First-principles data

| Crystal | Space group | Method | r2SCAN Reuss-averaged bulk modulus at room temperature [GPa] | experimental value |
|---|---|---|---|---|
| Cs2GeSe3 | C2/m | r²SCAN+rVV10, Reuss's bound at 300 K | 13.3 | - |
| orthorhombic Hf$_{11}$Au$_6$N$_6$ | Pmmn | r²SCAN, Reuss's bound at 300 K | 185.2 | - |
| tetragonal CaY$_2$Al$_6$ | I4$_1$/amd | r²SCAN, Reuss's bound at 300 K | 73.2 | - |
| Cs2ZnTe2 | P42/mcm | r²SCAN+rVV10, Reuss's bound at 300 K | 14.0 | - |
| rocksalt TaC | - | r²SCAN, Reuss's bound at 300 K | 329.0 | bulk modulus 283 GPa (rock salt, single crystal, from measured single-crystal elastic constants) |
| trigonal LiCuAl | P3m1 | r²SCAN, Reuss's bound at 300 K | 74.1 | - |
| monoclinic CsAsS$_3$ | C2/m | r²SCAN+rVV10, Reuss's bound at 300 K | 11.9 | - |
| orthorhombic CsLi$_2$TlTiO$_4$ | Ima2 | r²SCAN+rVV10, Reuss's bound at 300 K | 40.7 | - |
| hexagonal Nb$_3$SeS$_3$ | P6$_3$/m | r²SCAN+rVV10, Reuss's bound at 300 K | 80.9 | - |
| Au | P63/mmc | r²SCAN+rVV10, Reuss's bound at 300 K | 89.3 | Au (cubic, Fm-3m): bulk modulus 171.7 GPa (298 K, adiabatic) |
| rhombohedral Hf$_8$In$_4$N$_5$ | R-3m | r²SCAN, Reuss's bound at 300 K | 153.4 | - |
| tetragonal NbCuSi | P4/nmm | r²SCAN, Reuss's bound at 300 K | 187.5 | - |
| hexagonal Nb$_{12}$InPbSi$_4$C$_6$ | P-6 | r²SCAN, Reuss's bound at 300 K | 184.1 | - |
| bixbyite La$_2$O$_3$ | - | r²SCAN, Reuss's bound at 300 K | 114.6 | La2O3 (A-type hexagonal, P-3m1): bulk modulus 113 GPa |
| triclinic Ba$_{31}$O$_{30}$(OH)Br | P1 | r²SCAN, Reuss's bound at 300 K | 61.1 | - |
| Ta2Nb3V2B4C4 | Immm | r²SCAN, Reuss's bound at 300 K | 298.1 | - |